1. Hf2ScZn9(100) surface (C2/m), 12.5 Å film: DFT-PBEsol work function 4.14 eV
2. NbNiSi(001) surface (Pnma), 14.0 Å film: DFT-r2SCAN work function 4.12 eV
3. Cu2Y3Zn4, (001) film, about 8 Å thick (on the ordered crystal's own axes), with Sc for the outermost Y: DFT-PBEsol work function 3.74 eV
4. Ta2Co3Sn (P63/mmc), (10-10) surface, 4.3 Å film: DFT-r2SCAN work function 4.11 eV
5. V5Ir (Cmmm), (010) surface, 18.7 Å film: DFT-HSE06 work function 4.84 eV
6. CuMoO4 (Cmcm), (110) surface, 14.4 Å film: DFT-PBEsol work function 5.01 eV
7. La4PdZn(101) surface (P4/mcc), 9.3 Å film: DFT-HSE06 work function 2.83 eV
8. AgIn, (100) film, about 13 Å thick (on the ordered crystal's own axes), with Bi for the outermost In: HSE12s work function 4.23 eV
9. Nb3Al2 (P4/mbm), (100) surface, 10.4 Å film: r²SCAN+SOC work function 4.19 eV
10. As2LaPd2Sr(11-20) surface (P-3m1), 6.5 Å film: DFT-r2SCAN work function 3.85 eV
11. Ti6Ru5Ir (Immm), (001) surface, 19.4 Å film: DFT-r2SCAN work function 4.51 eV
12. Al5Co4Pd(101) surface (P4/mmm), 5.5 Å film: LDA+SOC work function 4.40 eV
13. Pt7Rh3, (100) film, about 14 Å thick ({110} on the underlying cubic axes), with Pd for the outermost Pt: DFT-r2SCAN work function 4.64 eV
14. Cl2CoO8, Se atom occupying a Cl lattice site (Se_Cl) in a sheet, 1 in 6: r²SCAN+rVV10 (remark: doubtful) work function 7.66 eV
15. BaPdSb2Zn(110) surface (P4/nmm), 9.5 Å film: HSE03+SOC work function 3.56 eV
16. Mg5Rh6Sn(010) surface (Cmmm), 6.6 Å film: HISS work function 4.31 eV